First-principles data

When a Te dopant on an O site in bixbyite indium oxide (spin magnetic moments of 0 and 1 μB in charge states +4 and +3, respectively) is calculated with r2SCAN + one-dimensional multiphonon theory with HSE06 coupling (remark: it has rearranged away from the named sites; one charge is never the lowest (negative U); from an extrapolated curve; near or past the s-wave limit, so it only shows fast capture; such values missed their lab check badly, and real capture can be far faster), the direct multiphonon electron capture cross-section at room temperature, charge state +4 is 8.1e-14 cm².
We ran rev-vdW-DF2 on the reaction SiH3Cl* → SiH2Cl* + H* on Si-terminated TaSi2(10-12) precovered with 6.5 I per nm² (1.53 nm² cell) (remark: the barrier may be far too high, as the path may not begin at the reactant's lowest pose; the surface itself rearranges; the layer rearranges into a higher form than its reference, and a lower one may exist; the search may have missed a lower arrangement of the layer; getting through the layer probably has a higher barrier) and found that its breaking Si-H bond distance at the TS is 1.95 Å, its ν_imag of the transition state (magnitude, slab frozen) is 255 cm⁻¹, its Bader charge on the adsorbate in the transition state (net) is -0.48 e and its zero-point energy correction to the forward activation energy is -0.06 eV.
We ran r2SCAN with semicore states on the 24 In atoms in amorphous indium-zinc oxide (1:2 In:Zn) (pristine, quenched model 5) (remark: such values missed their lab check, which had only other elements; a learned potential made the glass) and found that its mean absolute ¹¹⁵In NQCC (C_Q) over all In nuclei is 204 MHz, its site-averaged magnitude of the ¹¹⁵In NMR quadrupolar coupling C_Q (3 sites with 4 O in the first coordination shell) is 221 MHz, its site-averaged magnitude of the ¹¹⁵In NMR quadrupolar coupling C_Q (7 sites with 5 O in the first coordination shell) is 252 MHz and its site-averaged magnitude of the ¹¹⁵In NMR quadrupolar coupling C_Q (14 sites with 6 O in the first coordination shell) is 177 MHz.
We ran RPBE//rev-vdW-DF2 on SiFI2* → SiI2* + F* on Co/Si-terminated CoSi2(110) and found that its activation energy from the adsorbed reactant is 0.73 eV.
When the reaction Rh(Cp)* → Rh(cyclo[CCHCHCHCH])* + H* on Si-terminated MnP-type RhSi(011) (axes b < a < c) precovered with 15.2 Si per nm² (simulation cell of 1.58 nm² in the surface plane) is calculated with r2SCAN+rVV10//rev-vdW-DF2 (remark: this method puts whole depositions too far uphill; the surface itself rearranges; an adsorbed state may be short-lived), the Δ_rE for separately adsorbed species is -0.93 eV.
We ran B3LYP-D4/C-PCM with 12 explicit outer waters on the neutral complex [La(C6H4O2)(OH)(H2O)4] in water (pentagonal bipyramidal, singlet, ligand bound by 2 phenolic O; ligand, in any protonation state: catecholate) and found that its mean interatomic distance from La to the ligand's phenolic O is 2.505 Å, its average lanthanum–hydroxide bond distance is 2.434 Å, its mean La–O(aqua) distance is 2.672 Å, its number of hydrogen bonds donated to outer-sphere water molecules is 8 and its number of hydrogen bonds accepted from outer-sphere water molecules is 9.
We ran r²SCAN on a Bi dopant on a W site in tungsten mononitride [Pm-3m, cubic] (remark: not checked against measurements) and found that its solution energy of Bi relative to bulk Bi and bulk W is 6.62 eV.
We ran HSE06 on a Ga vacancy near the interface between Al2O3 and In0.5Ga0.5As(110) (site 1.0 Å inside In0.5Ga0.5As from interface 1, where the upper (110) face of In0.5Ga0.5As meets Al2O3, with 3 As and 1 O nearest neighbours) (remark: one site in one model; the defect moves or rebonds away from this site; includes a wider rearrangement of the stack; not converged with the cell's size; this method missed its lab check; includes rebonding) and found that its mass-weighted distortion ΔQ (+1/-1) is 38.7 amu^½ Å.
When interstitial O next to a vacancy of Ni in Ni5Al3 [Cmmm] (vacancy on the 2a Ni site, with the a axis shorter than b) is calculated with GGA-PBEsol (remark: not checked against measurements; a lower pair with a displaced host atom isn't counted), the E_f − E_f,min for O sites, Ni-rich limit bounded by zero native defect formation energy is 0.82 eV, the E_f − E_f,min for O sites, Al-rich limit bounded by zero native defect formation energy is 0.82 eV and the formation energy relative to the most stable O site, at the midpoint of the chemical potential range is 0.82 eV.
When the Pd(111)/Al0.67Sc0.33N(0001)/Pt(111) capacitor, listed top to bottom, with wurtzite Al0.67Sc0.33N, short-circuited (8 cation planes thick, ordered alloy with zigzag chains of the rarer cation, fcc Pt and fcc Pd strained to fit the film, abrupt single-domain model, polarized toward the top interface, planes counted from the interface that the polarization points away from) is calculated with r2SCAN+rVV10 (remark: not checked against measurements), the average cation charge from Bader analysis in cation layer 1 is 2.23 e, the average cation charge from Bader analysis in cation layer 2 is 2.23 e, the average cation charge from Bader analysis in cation layer 3 is 2.23 e, the average cation charge from Bader analysis in cation layer 4 is 2.23 e, the average cation charge from Bader analysis in cation layer 5 is 2.23 e and the average cation charge from Bader analysis in cation layer 6 is 2.23 e.
We ran RPBE on diffusion of the interstitial F along the (011) twin boundary in MnP-type NiSi (remark: not checked against measurements; some host atoms leave their sites in the lowest form) and found that its ΔE_m ([100]) is 0.79 eV and its ΔE_m ([01-1]) is 0.62 eV.
We ran ωB97M-V/SMD//B3LYP-D4 on the Si-N bond-breaking reaction in wet etching of silicon nitride by aqueous H3PO4 plus H3O⁺ (cluster model Si(NH2)2F-N(SiH3)2) (1 M pre-complexed etchant, +3 explicit H2O, associative route) (remark: this method missed its lab check; the change with temperature is unreliable; probably overstates the barrier, as another protonated group would leave first; ωB97M-V's Si-N barriers are far below those from measured etch rates) and found that its Gibbs free energy barrier at 80 °C (largest rise from the reactants or any preceding minimum) is 34.3 kJ mol⁻¹, its log10(k_Eyring/s⁻¹) per bond at 80 °C with 1 mol/L pre-associated etchant is 7.8, its Gibbs free energy barrier at 160 °C (largest rise from the reactants or any preceding minimum) is 37.1 kJ mol⁻¹ and its log10(k_Eyring/s⁻¹) per bond at 160 °C with 1 mol/L pre-associated etchant is 8.5.